First-principles data

According to HSE06+D3, ZnThAsN in P6₃mc has a computed bandgap energy of 1.58 eV. At the HSE level, TlSbF8 in Cmmm shows a computed bandgap energy of 5.00 eV. At the evGW0 level, HfNI in Pmmn shows a computed bandgap energy of 3.31 eV. At the QSGW level, In₂O₅C in Cm shows a computed bandgap energy of 4.63 eV. At the r²SCAN level, EuSF in P4/nmm shows a computed bandgap energy of 0.00 eV. At the r2SCAN+rVV10 level, IrPtCl₈ in C222 (spin polarisation off) shows a computed bandgap energy of 1.39 eV. At the r2SCAN+rVV10 level, Cs₂SeS in Pmc2₁ shows a computed bandgap energy of 1.82 eV. At the r2SCAN+rVV10 level, PdP₂H₂ in P2₁/c shows a computed bandgap energy of 1.66 eV. According to HSE, CrInO₄Cl in C2/m has a computed bandgap energy of 3.53 eV. At the HSE06+D3 level, Be₂Cu₂Te₃ in I4̄m2 shows a computed bandgap energy of 1.41 eV. According to HSE, TaTi₂AgS₆ in R3̄ has a computed bandgap energy of 0.00 eV. At the DD-r2SCANH with spin-orbit coupling level, Ag2Si2O5 in Ccc2 shows a computed bandgap energy of 4.49 eV. According to r2SCAN+rVV10, Ba2PdTe in R-3m has a computed bandgap energy of 0.93 eV. At the r²SCAN level, AcMgSi in P4/nmm shows a computed bandgap energy of 0.00 eV. According to r2SCAN+rVV10, PdSr in Pm3̄m has a computed bandgap energy of 0.00 eV. According to PBE0, Cs2PtF6 in Fm-3m has a computed bandgap energy of 5.93 eV. According to r2SCAN+rVV10, La₂TeS₂ in Immm has a computed bandgap energy of 2.27 eV. At the HSE level, Al₂Cs₂Sb₂O₇ in P3̄m1 shows a computed bandgap energy of 4.72 eV. According to r²SCAN, La₂KH₂S₂ in R3̄m has a computed bandgap energy of 0.00 eV. At the HSE level, YCdF5 in C2/c shows a computed bandgap energy of 6.30 eV. According to evGW0, Li2SiO3 in C2221 has a computed bandgap energy of 9.48 eV. At the HSE level, NbO₂Br in Pnma shows a computed bandgap energy of 2.72 eV. At the HSE level, BeTe in P6₃mc shows a computed bandgap energy of 2.88 eV. In the lab, BeTe (zinc blende, F-43m) shows a band gap of 2.8 eV (300 K, indirect, optical reflection). According to GGA-PBE, BiRh₂CsSb in I4mm has a computed bandgap energy of 0.00 eV. At the HSE level, MoMg₃O₆ in R3 shows a computed bandgap energy of 3.85 eV. At the an optimally tuned hybrid with spin-orbit coupling level, SnAlCuSe₄ in I4̄ shows a computed bandgap energy of 1.83 eV. In experiments on SnAlCuSe4 (tetragonal), the band gap is 1.9 eV. According to DD-RSH-CAM with spin-orbit coupling, Cs₃BrCl₂ in P4/mmm has a computed bandgap energy of 7.66 eV. At the DD-RSH-CAM with spin-orbit coupling level, MgBr₂ in P3̄m1 shows a computed bandgap energy of 7.03 eV. In experiments on it, the band gap is 8.2 eV. According to HSE, BiLuO₄ in I4̄m2 has a computed bandgap energy of 2.42 eV. At the HSE level, LiOH·H₂O in C2/m shows a computed bandgap energy of 6.71 eV. At the r²SCAN level, CdBaOSe in P6₃mc shows a computed bandgap energy of 2.11 eV. According to HSE, Zn4In3Al5Se16 in P-4 has a computed bandgap energy of 2.63 eV.